clean GaN(000-1) with a 2×2 Ga-adatom reconstruction, reaction GaCl3(g) → GaCl2* + Cl* (dissociative adsorption; GaCl2 goes to the N rest atom and Cl to the Ga adatom) at an adatom and the nearest rest atom (bare Ga and bare N), 1.05 nm² cell
functional: RPBE//r2SCAN+rVV10
remark: not checked against measurements
E_ads of the unreacted molecule (negative = bound): -2.86 eV
product energy referenced to the separated reactants: -3.17 eV

clean TiN (100) facet, reaction Ru(tmm)(CO)3 → Ru(tmm)(CO)2* + CO* (Ru(tmm)(CO)3 = tricarbonyl(trimethylenemethane)ruthenium) at a full inhibitor layer of acetylacetone (enol) (bound by Hacac → C5H7O2* + ½ H2; 3.4 per nm²), 1.78 nm² cell
functional: rev-vdW-DF2//r2SCAN+rVV10
remark: not checked against measurements; from a constrained structure, not a true saddle; its electronic state is in doubt
ΔE‡ (from the adsorbed state): 3.56 eV

diffusion of tellurium atoms along the Σ9 coincidence-site-lattice symmetric tilt boundary (221)[1-10] in fcc silver
functional: RPBE
remark: the same calculation in r2SCAN missed its lab check
segregation energy relative to the most stable site in bulk Ag (negative = favourable): -0.27 eV

splitting of surface-bound PF into adsorbed fluorine and phosphorus atoms on Al/Rh-terminated RhAl(110)
functional: optB88-vdW//rev-vdW-DF2
remark: not checked against measurements
reaction energy with each species adsorbed separately: -0.15 eV

AlAuSc (space group P-62c), r2SCAN structure
functional: PBEsol + Boltzmann transport with a constant mean free path
remark: the same calculation in r2SCAN missed its lab check; so anisotropic that a polycrystal's value can lie far from the mean
apparent carrier concentration from the magnitude of the mean Hall coefficient at 295 K: 0.544 ×10²² cm⁻³
Hall mobility per nm of mean free path at 295 K: 4.34 cm²/Vs

low-density non-crystalline InGaZnO4 (mass density 5.24 g/cm³), In atom (bonded to 4 O; 2.72 Å from the defect) at an O vacancy holding two H (charge 0; as two H on metals; the missing O was bonded to 1 In, 1 Ga and 1 Zn; nearest metals Ga at 1.7 Å, Zn at 1.8 Å, In at 2.7 Å, Zn at 2.8 Å and In at 3.5 Å)
functional: DFT-r2SCAN
remark: not checked against measurements; a learned potential made the glass; with the core hole its sign may differ
initial-state In 1s core-level binding energy shift relative to the In average in the defect-free film: 0.81 eV
ΔEB(In 1s, initial state) with respect to the same site in the defect-free cell: 0.73 eV

loss of one H atom from adsorbed CH2CHC to the surface, forming CHCHC* and H*, on Si-terminated TiSi2 (C54) (111)
functional: harmonic transition-state theory on optB88-vdW//rev-vdW-DF2
remark: the same calculation in rev-vdW-DF2 missed its lab check on barriers
200 °C forward rate constant, log10(k/s⁻¹): 4.8
300 °C forward rate constant, log10(k/s⁻¹): 6.2
400 °C forward rate constant, log10(k/s⁻¹): 7.3
lg(k_rev/s⁻¹) at 300 °C, site-normalised, unit coverages: 5.5

amorphous Al2O3 bearing 7.2 fluorine atoms per square nanometer, surface Al atom (bonded to 2 F and 2 O; 1.0 Å below the surface's top heavy atom)
functional: HSE06 ΔSCF on r2SCAN+rVV10 geometries
remark: its lab check passed, but had no case like this; one small patch, and a learned potential made the glass; the surface is metastable, as it has a lower form
XPS chemical shift of Al 2p3/2 from the substrate component: 0.00 eV